Formula & Space group & Case & Method & Result \\
\hline
Sr2PdZn3Ga4 & C222 & Pb substituting for Ga (site 2 of 3), 1 in 12 & GGA-PBEsol & density of states within about 0.4 eV of the Fermi level 0.427 states/eV per atom \\
Ti2RhCo5 & No. 139 & Mn replacing Co (next to 8 Co and 4 Ti), 1 in 20 & GGA-PBEsol & density of states within about 0.4 eV of the Fermi level 1.298 states/eV per atom; largest spin moment on one atom 2.507 μB \\
TiTaW2Co12 & Amm2 & Zr substituting for W (site 1 of 2), 1 in 4 & r²SCAN & density of states within about 0.4 eV of the Fermi level 0.820 states/eV per atom \\
Ag5Pb2O6 & No. 162 & As replacing Pb, 16.7% As & LDA & density of states within about 0.4 eV of the Fermi level 0.140 states/eV per atom \\